{"compound": "GaAl₃N₄", "space_group": "Pm", "method": "r2SCAN meta-GGA", "electron effective mass [electron masses]": 0.29}
{"compound": "Ga₃AlPAs₃", "space_group": "Cm", "method": "DFT (PBEsol)", "electron effective mass [electron masses]": 0.08}
{"compound": "InAl₃P₄", "space_group": "P3m1", "method": "DFT (PBEsol)", "electron effective mass [electron masses]": 0.38}
{"compound": "HfSnCl₈", "space_group": "P2", "method": "PBE+D3(BJ)", "remark": "doubtful", "electron effective mass [electron masses]": 3.11}
{"compound": "antifluorite Li₂Te", "system": "pressurized to 1 GPa", "method": "r2SCAN+D3(BJ)", "electron effective mass [electron masses]": 0.34}
{"compound": "MgSn₂ZnO₄", "space_group": "I4mm", "method": "PBE+D3(BJ)", "electron effective mass [electron masses]": 0.53}
{"compound": "Sr₂ZrSnO₆", "space_group": "P4/mbm", "method": "DFT (PBE)", "electron effective mass [electron masses]": 0.37}
{"compound": "TiSiO₄", "space_group": "Pmn2₁", "system": "at the lattice parameters of SnSiO₄", "method": "r2SCAN meta-GGA", "electron effective mass [electron masses]": 1.68}
{"compound": "21R-SiC", "space_group": "R3m", "method": "GFN1-xTB (tight binding)", "electron effective mass [electron masses]": 0.57, "experiment": "SiC (α, wurtzite, P63mc): electron mass 0.6 m_e"}
{"compound": "Mg₂CdZnO₄", "space_group": "R3̄m", "method": "DFT (PBEsol)", "electron effective mass [electron masses]": 0.25}
{"compound": "Sn2GeSiO8", "space_group": "Cmm2", "method": "DFT (PBEsol)", "electron effective mass [electron masses]": 0.23}
{"compound": "rocksalt PbS", "method": "GLLB-SC", "electron effective mass [electron masses]": 0.20, "experiment": "electron mass 0.16 m_e (halite)"}
{"compound": "BaHfSi3O9", "space_group": "P-6c2", "system": "+0.8% biaxial strain in the (0001) plane", "method": "mBJ", "remark": "doubtful", "electron effective mass [electron masses]": 2.50}
{"compound": "SnSi₅Ge₆", "space_group": "Cm", "method": "DFT (PBE)", "remark": "doubtful", "electron effective mass [electron masses]": 0.10}
{"compound": "orthorhombic CaBr₂", "system": "+0.5% uniaxial strain parallel to [010]", "method": "DFT (PBE)", "electron effective mass [electron masses]": 0.80}
{"compound": "wurtzite-derived MgGeN₂", "system": "(001) biaxial strain, ε = +3%", "method": "DFT (PBEsol)", "electron effective mass [electron masses]": 0.23}